At the r2SCAN+rVV10 level, SnGe4Te5 (I4/mmm) shows a volume of 27.4 Å³ per atom.
Experiment gives NiFe2O4 (inverse spinel, Fd-3m) a Curie temperature of 865 K. According to r2SCAN+U fit to orders, Monte Carlo, inverse spinel NFO (Imma) (transition: Curie) has a Curie temperature by the fit to orders of 719 K.
At the r2SCAN meta-GGA level, LiLa2Sb4 (P-4m2) shows a density of 6.41 g/cm³, an energy above competing phases of 107 meV/atom, a cohesive energy of 3.75 eV/atom and a states at Fermi level of 0.45 per eV per atom.
At the r2SCAN meta-GGA level, BeCrN2 (P6_3mc) shows a shear modulus of 197 GPa and a Young's modulus of 484 GPa.
According to DFT (PBE), EuCr2SiB5 (Imm2) has a shear modulus of 137 GPa and a Young's modulus of 331 GPa.
According to r2SCAN meta-GGA, Ba3Bi2O7 (I4/mmm) has a density of 7.37 g/cm³, a cohesive energy of 4.67 eV/atom and a states at Fermi level of 0.15 per eV per atom.
At the HSE06 hybrid DFT level, Cs2TiS4 (Cmcm) shows a calculated band gap of 1.77 eV.
According to DFT (PBE), Ta4ReRu3 (R-3m) has a density of 15.63 g/cm³, an energy above competing phases of 4 meV/atom, a cohesive energy of 7.91 eV/atom and a states at Fermi level of 0.83 per eV per atom.
According to HSE06 hybrid DFT, KMnCl2F2 (C2/m) has a calculated band gap of 3.20 eV.
According to r2SCAN meta-GGA, GeB4O7 (P1) has an energy of formation of -2.31 eV per atom.
According to r2SCAN meta-GGA, Ge3VO7(OH) (Pm) has a calculated band gap of 0.91 eV.
According to r2SCAN+U, Fe11O16 (P1) has a volume of 11.2 Å³ per atom.
At the rev-vdW-DF2 level, LiBOF2 (C222_1) shows a density of 2.66 g/cm³.
At the r2SCAN+rVV10 level, tetragonal Sr2CaWO6 shows an energy of formation of -3.10 eV per atom.
According to a test of r2SCAN+U's magnetic order (no splitting calculated), BaLa3Cr3TiO12 (Pmmm) has a mean altermagnetic splitting in HSE06 of 0.000 eV.
According to r2SCAN meta-GGA, Tl2RhF6 (I4/mmm) has a largest atomic moment of 0.56 μB, a magnetisation of 0.00 T and a lead of parallel spins over the best other order of -2 meV per magnetic atom.